Computed values

According to PBE+D3(BJ), TiSnTe4 (space group P2/m) (uniaxially strained by +2% along [010], zero transverse strain) has an average nearest-neighbor distance ⟨d_NN⟩ of 2.799 angstrom, a distance from titanium to the closest atom in its first coordination shell of 2.746 angstrom and a longest Ti–neighbour distance in the first coordination sphere of 2.784 angstrom.
At the PET-OMat-S (machine-learned potential) level, TiBiAl2O6 (space group R3) shows a bulk modulus of 162 GPa.
According to SevenNet-0 (machine-learned potential), an atomically thin sheet of ZrPtS4 (uniaxial strain ε_yy = -2%, y in-plane and ⊥ shortest lattice vector) has a lowest ω_opt(Γ) (< 0 if imaginary) of 42.56 cm⁻¹.
According to PET-OMAD-S (machine-learned potential), ordered Ge0.5Si4.5C (space group Pm) (-1% uniaxial deformation along [100]) has an E_strain of 0.977 meV per atom and a tension-positive uniaxial stress of -1.810 GPa.
At the DFT (PBE) level, AgCuNiIn (space group F-43m) shows a formation energy from the elements of 0.06 eV per atom.
At the DFT (PBEsol) level, TiNbCuAl5 (space group P4/mmm) ((001) in-plane biaxial strain of -1%) shows a calculated bandgap energy of 0.00 eV.
At the MACE-MPA-0 (machine-learned potential) level, ordered Mg0.25Zn0.75O (space group P-4m2) shows a lowest ω_opt(Γ) (< 0 if imaginary) of 103.3 cm⁻¹.
According to r2SCAN meta-GGA, K2MnF5 (space group C2/m) has a highest spin magnetic moment among all atomic sites of 3.750 μB.